Calculated properties

When gaseous Sn(OtBu)4⁺ (doublet, rearranged, cation of: tetrakis(tert-butoxo)tin) is calculated with ωB97X-D3(BJ), the Hirshfeld charge on Sn is 0.77 e and the net Hirshfeld spin population at the Sn site is 0.01.
When a Cl atom (bonded to Al; one of 2 alike) of intact adsorbed AlCl3 on Ru(0001) slab with an ordered (2×2) overlayer of O adatoms in threefold hcp positions (¼ monolayer) (areal coverage of 0.99 per square nanometer) is calculated with PBEsol ΔSCF on r²SCAN+rVV10 geometries (remark: not checked against measurements), the ΔBE(Cl 2p3/2) vs. Cl bonded to Al in AlCl3(g) (adsorbate-free surface work function Φ added) is -2.48 eV.